Simulation summary

Compound & System & Theory & Remark & Result \\
\hline
Sb substituting for Si at the CoSi$_{2}$(110)/Si(110) interface & 1.59×10¹⁴/cm² & HSE06 hybrid DFT & an idealized interface; the same calculation in r2SCAN failed its lab check & electron Schottky barrier height 0.29 eV; barrier height for hole injection from the contact 0.86 eV \\
cubic Fe(100) contact to tetragonal ZnGa$_{2}$Se$_{4}$(100) & - & r2SCAN+rVV10 with HSE06 band edges & this method failed a lab check: a barrier's change between two metals on one substrate & n-type SBH 1.33 eV; p-type SBH 1.10 eV \\
Hf2Si on Si(111), with segregated P & - & r2SCAN with HSE06 band edges & this method failed its lab check & n-type SBH 0.45 eV; p-type SBH 0.67 eV \\
a-Ca$_{0.9}$Hf$_{0.1}$O$_{1.1}$ on a 4H-SiC substrate & - & r2SCAN with hybrid band edges & a learned potential made the glass; this method failed a lab check: barrier for electrons & conduction band offset (CBO, Ca$_{0.9}$Hf$_{0.1}$O$_{1.1}$ relative to 4H-SiC) -0.979 eV \\
Pb(111)/CaMoO$_{4}$(112) interface & - & r2SCAN+rVV10 with HSE06 band edges & - & n-type SBH 0.61 eV \\
I4/mmm WSi2(001) on Fm-3m LiCl(100) & - & r2SCAN+rVV10 with HSE06 band edges & this method failed a lab check: a barrier's change between two metals on one substrate & n-type SBH 4.06 eV; p-type SBH 3.83 eV \\
Li(110) on Al2O3(11−20) (corundum structure) & - & r2SCAN+rVV10 with HSE06 band edges & - & n-type SBH 2.55 eV \\
GaAs(110) with a Cu$_{2}$As overlayer & - & r2SCAN with HSE06 band edges & this method failed its lab check & n-type SBH 0.78 eV; p-type SBH 0.44 eV \\
monolayer GeS on Al(111) & - & r2SCAN+rVV10 with HSE06 band edges & this method failed a lab check: a barrier's change between two contacts, against spectra & n-type SBH 0.89 eV; p-type SBH 1.51 eV \\
hexagonal TaS$_{2}$(0001) contact to rhombohedral CdCl$_{2}$(0001) & - & r2SCAN+rVV10 with HSE06 band edges & this method failed a lab check: a barrier's change between two metals on one substrate & n-type SBH 2.12 eV; p-type SBH 2.74 eV \\
GaN(000$\bar{1}$) with a ScCu overlayer & - & r2SCAN with HSE06 band edges & this method failed its lab check & n-type SBH 0.32 eV; p-type SBH 2.83 eV \\
3C-SiC(001) with a ZrCr$_{2}$ overlayer & - & r2SCAN with HSE06 band edges & this method failed its lab check & n-type SBH 0.65 eV; p-type SBH 1.57 eV \\
4H-SiC(000$\bar{1}$) with a LaPt$_{2}$ overlayer & - & r2SCAN with HSE06 band edges & this method failed its lab check & n-type SBH 0.66 eV; p-type SBH 2.47 eV \\
In$_{2}$AsP(110) with a ZrCu$_{5}$ overlayer & - & r2SCAN with HSE06 band edges & this method failed its lab check & n-type SBH -0.04 eV; p-type SBH 0.80 eV \\
LaPt5 on GaN(10-10) & - & r2SCAN with HSE06 band edges & this method failed its lab check & n-type SBH 1.61 eV; p-type SBH 1.55 eV \\
hexagonal NiAs(10$\bar{1}$0) contact to cubic LiCl(100) & - & r2SCAN+rVV10 with HSE06 band edges & this method failed a lab check: a barrier's change between two metals on one substrate & n-type SBH 4.98 eV; p-type SBH 2.91 eV \\